{"compound": "Ta3NbO10", "space_group": "Pm", "method": "MACE-MPA-0 (machine-learned potential)", "remark": "doubtful", "E_mix (ref. Ta2O5 and Nb2O5, both Pmmn) [meV atom⁻¹]": 3.574}
{"compound": "marcasite-type ruthenium ditelluride(010)", "space_group": "Pnnm, No. 58", "system": "thickness t = 16.0 Å", "method": "PET-OMat-S (machine-learned potential)", "surface energy per unit area [J/m2]": 0.84}
{"compound": "rocksalt lithium iodide(110)", "system": "thickness t = 4.2 Å", "method": "LAK", "E_vac − E_CBM [eV]": 1.97, "observed": "LiI (Fm-3m): electron affinity 1.4 eV"}
{"compound": "NbWMoC3", "space_group": "Amm2", "system": "(010) surface, 4.4 Å film", "method": "DFT (PBE)", "average nearest-neighbor distance ⟨dNN⟩ [Å]": 2.092, "film thickness t from the outermost nuclear positions [Å]": 2.859, "closest atom–atom distance [Å]": 2.014}
{"compound": "rutile-type zinc(II) fluoride(001)", "system": "thickness t = 4.8 Å", "method": "DFT (PBE)", "average nearest-neighbor distance ⟨dNN⟩ [Å]": 1.899, "film thickness t from the outermost nuclear positions [Å]": 3.247, "closest atom–atom distance [Å]": 1.874}
{"compound": "Ni3Co3Fe2", "space_group": "P-4m2, No. 115", "method": "DFT (PBEsol)", "E_form [eV/atom]": -0.05}
{"compound": "HfSnS2Se2", "space_group": "P2/m", "method": "PBE+D3(BJ)", "bulk modulus B [GPa]": 36}
{"compound": "CdAg2Li(110)", "space_group": "Fm-3m, No. 225", "system": "thickness t = 4.6 Å", "method": "PBEsol+D3(BJ)", "remark": "doubtful", "D(E) averaged from about 0.2 eV below to about 0.2 eV above EF [states/eV per atom]": 0.367}